* orthorhombic HfO2 (Pbcn, nonpolar) doped with 3.12 cation% Y and 1.56 anion% H, fully relaxed, single Hf31YO63H SQS: DFT (LDA) (remark: not checked against measurements) energy difference from the polar Pca2_1 phase, E − E(Pca2_1) 131.0 meV per formula unit
* Ge DB backed by three Ge atoms near the Ge(001)/GeO2 interface, 0.9 Å into the Ge from interface 1, total charge 0, reaction: Ge-Cl + H2O → Ge-OH + HCl: RPBE (remark: one path at one site in one model; not checked against measurements) activation energy of the forward reaction 0.83 eV
* IrAl (Pm-3m), I trapped at a vacancy of Al, I next to 8 Ir and 6 Al, including the vacancy's formation, I taken from HI with release of H2, removed Al referred to the pure element: RPBE on rescaled r2SCAN geometries (remark: not checked against measurements; the real crystal is probably full of vacancies, unlike this ideal one) heat of solution without zero-point correction 7.76 eV, ΔE_sol (with r2SCAN ZPE correction) 7.78 eV
* the gas-phase protolysis Ta(OH)F4 + H2O → Ta(OH)2F3 + HF: transition-state theory with Eckart tunneling on r2SCAN-D4//ωB97X-D3(BJ) (remark: the same calculation in ωB97M-V missed its lab check on rates) common logarithm of the high-pressure limiting rate coefficient in cm³ molecule⁻¹ s⁻¹ at 100 °C -15.4, common logarithm of the high-pressure limiting rate coefficient in cm³ molecule⁻¹ s⁻¹ at 200 °C -14.9, common logarithm of the high-pressure limiting rate coefficient in cm³ molecule⁻¹ s⁻¹ at 300 °C -14.6, common logarithm of the high-pressure limiting rate coefficient in cm³ molecule⁻¹ s⁻¹ at 400 °C -14.4
* platinum dialuminide (PtAl2) (#225), fluorite structure, [100] tension at a constant hydrostatic pressure of 4 GPa, other stress components relaxed, stress and strain relative to the hydrostatic state: DFT (r2SCAN) (remark: past the first instability in r2SCAN) transverse strain along [010] at 55% tensile strain -13.2 %, transverse strain along [010] at 57.5% tensile strain -13.5 %, transverse strain along [010] at 60% tensile strain -13.8 %, transverse strain along [010] at 62.5% tensile strain -14.1 %
* Zn-doped GaAlAs2 (P-4m2, 3.12% of Ga sites substituted, 3.4×10²⁰ cm⁻³), ordered alloy, neutral dopants in a periodic supercell, undoped r2SCAN lattice parameters, without SOC: DFT (r2SCAN) (remark: the same calculation in HSE06 missed its lab check) increase in the optical absorption threshold energy 0.148 eV, hole Drude effective mass 0.482 m_0, Drude plasma frequency 0.989 eV
* amorphous HfO2 with 6.7 OH per nm², recoil ejection of H from the surface, kick along the outward normal to the H atom, which has 1 H-O bond to the surface and is outermost, 1.19 nm² cell at 0 K: DFT (r2SCAN) (remark: a learned potential made the glass) H–O internuclear separation for the bond holding it to the surface before the recoil is applied 0.96 angstrom, q(H) of the kicked atom (Bader partitioning, before recoil) 0.61 e, mean Bader charge on the bonded O neighbors before the kick -1.30 e
* 4H-silicon carbide, Be-Ti pair (Be_Si–Ti_Si), 4H polytype, charge 0, spin 1, on the hexagonal site of Si and the quasi-cubic site of Si, about Cs symmetry, nucleus: Si with 4 C at 1.87 to 1.90 Å, 1.87 Å from the atom with the most spin, mean of 2 alike: PBEsol on HSE06 geometries (remark: rough, as it's sensitive to the k-mesh; the isotropic part lacks core polarization) isotropic hyperfine interaction with the ²⁹Si nucleus 7.33 MHz, silicon-29 dipolar hyperfine coupling constant (A∥ − A_iso)/2 -1.27 MHz